Calculated properties

Within HSE06, Li2CN2 (I4/mmm) is found to have a calculated bandgap of 4.89 eV.
Within HSE06, C$_{14}$H$_{18}$Cl$_2$N$_2$Pt (No. 14) is found to have a calculated bandgap of 4.04 eV.